First-principles data

compound & space group & system & method & result \\
\hline
orthorhombic MgZnSi₂O₆ & I222 & - & GGA-PBEsol & electron band mass 0.49 m₀ \\
hexagonal RuRh(112̄0) surface & P6̄m2 & d_slab = 5.4 Å & PET-MAD-S 1.6 (machine-learned potential) & E_surf 3.1 J/m^2 \\